Calculated properties

Compound, Symmetry, Case, Method, Remark, Result
Ga4AlAsBi4, "Imm2, no. 44", on the lattice of Ga4AlAsSb4, r2SCAN, -, electronic density of states near the Fermi level (within about 0.2 eV) 0.024 states/eV per atom
NaClF, I4/mmm, -0.8% biaxial strain in the (110) plane, r2SCAN, -, effective mass of electrons 1.08 m_0
Sr-Co-Cu compound SrCoCu4, "P-6m2, no. 187", -, r2SCAN, -, net magnetic moment μ 0.24 μB per atom
barium manganese trioxide, "P-3m1, no. 164", -, HSE06, not the ground state, calculated energy gap 1.31 eV
Fe-Pt-Pd-Ni compound Fe4PtPdNi2, "Cmmm, no. 65", -, PBEsol, -, lowest optical-branch frequency at the BZ center (negative for an imaginary mode) 122.8 1/cm
manganese copper germanide Mn2Cu3Ge, "P63/mmc, no. 194", -, r2SCAN, not the ground state, atomic volume 13.5 Å³/atom
barium scandium aluminum oxide BaScAlO4, "Imma, no. 74", -, PBEsol, -, ΔHf -3.01 eV per atom
beta-CuCNS, "R3m, no. 160", -0.8% uniaxial strain along [11-20], PBEsol, -, direction-averaged hole mass mh (harmonic mean) 0.643 m_0; strain energy per atom 0.158 meV per atom; stress along the uniaxial loading direction (positive for tension) -0.310 GPa
RbKC2O2, Cmcm, +3% uniaxial strain along [010], CHGNet 0.3.0 (machine-learned potential), -, atomic volume 18.2 Å³/atom
Rb2CuPo2, Ibam, +1.5% biaxial strain in the (001) plane, PET-MAD-S 1.6 (machine-learned potential), -, atomic volume 40.5 Å³/atom
yttrium gallium oxide Y3GaO6, "Cmc21, no. 36", +1% biaxial strain in the (001) plane, r2SCAN, -, strain energy per atom 2.062 meV per atom; mean in-plane stress σ∥ (positive = tensile) 2.705 GPa
magnesium tin oxide MgSn5O6, "P4mm, no. 99", -1% biaxial strain in the (001) plane, r²SCAN+D3(BJ), -, a-axis length 3.782 Å; unit-cell edge length c 14.35 Å; density 5.776 g/cc; mean nearest-neighbour distance 2.143 Å; minimum first-shell coordination distance d_min of Mg 1.951 Å; d_max from Mg to its first coordination shell 1.951 Å
VSe, P63/mmc, +2.4% biaxial strain in the (10-10) plane, v2-sregTM, not the ground state, electronic density of states near the Fermi level (within about 0.2 eV) 0.246 states/eV per atom; mean magnitude of the group velocity on the Fermi surface 2.359 10⁵ m/s; near-EF spin polarization 22.31 %; max. atomic spin moment ms 2.577 μ_B
AgSbSe, Pnma, -, HSE06, -, atomic volume 29.7 Å³/atom
Ba2Cu2CoO2Se2, "I4/mmm, no. 139", -, SevenNet-l3i5 (machine-learned potential), -, Hill shear modulus 24.42 GPa; E_Hill 64.80 GPa; stiffness matrix element C11 96.08 GPa; stiffness matrix element C12 46.59 GPa; stiffness matrix element C13 48.99 GPa; stiffness matrix element C33 81.39 GPa
Sc-Ti-Al compound ScTi4Al5, "P4/mmm, no. 123", -, MS0, -, electronic density of states near the Fermi level (within about 0.2 eV) 0.721 states/eV per atom; near-EF spin polarization 8.99 %; max. atomic spin moment ms 0.362 μ_B